Calculated properties

V_{Sc} (q = 0) in Mg2O6SbSc (R3) (relative to the pure elements, supercell of 40 atoms) was studied in SevenNet-0 (machine-learned potential), where its formation energy equals 12.47 eV.
Mn_{Cu} in Cu3Ti (P63/mmc) (1-in-18 replacement) was studied in r2SCAN+rVV10, where its substitution energy E_sub equals 0.01 eV.